Simulation summary

## MnFe2Si (Fm-3m), +1.6% biaxial strain in the (110) plane
DFT-PBEsol results
density of states within about 0.2 eV of the Fermi level: 0.989 states/eV per atom
mean Fermi velocity: 1.330 10⁵ m/s
spin polarisation near the Fermi level: 97.78 %
largest spin moment on one atom: 2.442 μB
energy relative to the unstrained cell: 7.794 meV/atom
mean in-plane stress, positive in tension: 7.256 GPa